[r²SCAN+rVV10] SrGa2Se4 [Cccm], (010) surface, ending in half a plane of Sr over Se: surface energy = 0.54 J/m²
[r2SCAN] (31-1) Sr2Ru3O8 surface [C2/m, #12], terminated by O over O and Ru: surface energy = 0.93 J/m²
[r2SCAN] M-type LuTaO4 [C2/c], (010) surface, ending in 2 O over Lu: surface energy = 0.80 J/m²
[r2SCAN] Zr2Cr4Si5 [Ibam], (101) surface, ending in Si over Zr and Si: surface energy = 1.78 J/m²